{"formula": "monoclinic zirconium oxide", "sg": "P21/c", "case": "Cl incorporated on the O sublattice (ClO), charge +2, spin 1/2, on the O site with 3 Zr at a mean 2.09 Å, about C1 symmetry, nucleus: Zr with 6 O at 2.03 to 2.20 Å and 1 Cl at 2.48 Å, 4.2 Å from the atom with the most spin", "xc": "HSE06", "remark": "this charge is never the stable one", "e²qQ/h (⁹¹Zr) [MHz]": -30.5, "η_EFG": 0.82, "spin-up minus spin-down electron count in the atom's Voronoi cell [electrons]": 0.000, "d contribution to the site's PAW-sphere spin magnetisation [electrons]": -0.001}
{"formula": "HfZrO4", "sg": "Pc", "case": "interstitial O, polar orthorhombic phase, Hf and Zr in alternate (001) planes, charge +1, spin 1/2, about C1 symmetry, nucleus: Zr with 7 O at 2.03 to 2.28 Å, 4.57 Å from the atom with the most spin", "xc": "HSE06", "remark": "this charge is never the stable one", "e²qQ/h (⁹¹Zr) [MHz]": 17.8, "η_EFG": 0.62, "spin-up minus spin-down electron count in the atom's Voronoi cell [electrons]": 0.002, "s contribution to the site's PAW-sphere spin magnetisation [electrons]": 0.001, "d contribution to the site's PAW-sphere spin magnetisation [electrons]": 0.001}